Q: What does r2SCAN+rVV10 give for Pt(PF3)4-adsorbed α-cristobalite SiO2 (101) surface, 4.9 single silanol groups/nm² (associative (non-dissociative) adsorption at 0.61 nm⁻²)?
A: The shortest hydrogen bond donated by surface O-H groups, H···F distance is 2.17 Å and the largest Δd(P-F) on adsorption is 0.017 Å.